DFT results

At the DFT (r2SCAN) level, BiGa2AlS6 in C2/c shows a m* of holes at 6° from the a-axis of 0.73 m_0, a valence-band hole effective mass at an angle of 6° to the reciprocal axis c* of 2.6 m_0 and a mh* along b of 6.1 m_0.

According to DFT (r2SCAN), Sc4RuIr2 in R-3m, #166 has a shear modulus of 46.6 GPa, a Young's modulus (Y) of 125 GPa, a Poisson's ratio ν of 0.34, a theoretical density of 8.52 g cm⁻³, a bulk modulus of 132 GPa and an elastic anisotropy (universal index) of 0.92.

At the DFT (r2SCAN) level, Sc2Zn5Ga in Cmcm, #63 shows a reflectivity for light of wavelength 450 nm of 43 %, a reflectivity for light of wavelength 550 nm of 51 %, a reflectivity for light of wavelength 633 nm of 60 % and a reflectivity for light of wavelength 650 nm of 62 %.

At the r2SCAN+rVV10 level, La6PtCl11 in C2/m, #12 shows a mean La Bader volume of 22.3 Å3, a mean Pt Bader volume of 36.9 Å3 and a mean Cl Bader volume of 29.1 Å3.

According to DFT (r2SCAN), cesium hexafluoroniobate(V) in R-3, #148 has an absolute value of eQV_zz/h at the niobium nucleus of 13.3 MHz, a highest nuclear quadrupole resonance frequency of niobium of 2.22 MHz, an EFG tensor eigenvalue Vzz for F of 3.34 ×10²¹ V/m² and a quadrupole asymmetry parameter for fluorine of 0.24.

According to r2SCAN+rVV10, TiGeTe in P4/nmm, #129 has a L* (CIELAB colour) of 73, an a* of 0.00, a CIELAB b* of -1 and a C*ab of 1.

According to r2SCAN+rVV10, FrRbI2 in R-3m, #166 has an energy above the hull (EAH) of 32 meV atom⁻¹, a theoretical density of 4.33 g cm⁻³ and a ΔEf with SOC of -1.683 eV per atom.

At the DFT (r2SCAN) level, PrNiSi2 in Cmcm shows an imaginary part of the interband dielectric function at 3 eV of 14 and an imaginary part of the interband dielectric function at 5 eV of 9.8.